{"compound": "ligand substitution [Hf(OH)₂(H₂O)₆]²⁺ + C₆H₆O₂ ⇄ [Hf(C₆H₄O₂)(H₂O)₆]²⁺ + 2 H₂O in aqueous medium", "system": "ligand, in any protonation state: catecholate", "method": "PBE0-D3(BJ)/SMD//B3LYP-D4 with 12 explicit outer waters", "remark": "not checked against measurements, and ωB97M-V/SMD's mean absolute error on binding constants is 2.5 log units", "log_10 K (25 °C)": 7.0}
{"compound": "aqueous ligand substitution [Hf(C₆H₄O₂)(OH)₂(H₂O)₂] + C₆H₆O₂ → [Hf(C₆H₄O₂)₂(H₂O)₃] + H₂O", "system": "ligand, in any protonation state: catecholate", "method": "ωB97M-V/SMD//B3LYP-D4 with no outer waters", "remark": "not checked against measurements, and ωB97M-V/SMD's mean absolute error on binding constants is 9.3 log units", "log_10 K (25 °C)": 2.7, "standard Gibbs free energy of reaction at 25 °C [kJ/mol]": -15.3}
{"compound": "ligand substitution in aqueous medium ([Mo(OH)₄(H₂O)₂] + C₄H₆O₆ ⇄ [Mo(C₄H₃O₆)(OH)(H₂O)₂] + 3 H₂O)", "system": "ligand, in any protonation state: L-tartrate", "method": "PBE0-D3(BJ)/SMD//B3LYP-D4 with 12 explicit outer waters", "remark": "not checked against measurements, and ωB97M-V/SMD's mean absolute error on binding constants is 2.5 log units", "log_10 K (25 °C)": 11.3}
{"compound": "the aqueous equilibrium [WO3(C6H4O2)(H2O)]²⁻ + C6H6O2 ⇌ [WO2(C6H4O2)2]²⁻ + 2 H2O", "system": "ligand, in any protonation state: catecholate", "method": "ωB97M-V/C-PCM//B3LYP-D4 with no outer waters", "remark": "not checked against measurements, and ωB97M-V/SMD's mean absolute error on binding constants is 9.3 log units", "log_10 K (25 °C)": 11.2}
{"compound": "the aqueous equilibrium [Ge(OH)5]⁻ + C3H6O3 ⇌ [Ge(C3H4O3)(OH)3]⁻ + 2 H2O", "system": "ligand, in any protonation state: L-lactate", "method": "ωB97M-V/SMD//B3LYP-D4 with 12 explicit outer waters plus a DLPNO-CCSD(T) correction found without them", "remark": "not checked against measurements, and ωB97M-V/SMD's mean absolute error on binding constants is 2.5 log units", "log_10 K (25 °C)": 9.5}